Ta2W4CN5 [P3m1]
functional: PET-OMat-S (machine-learned potential)
bulk modulus: 354 GPa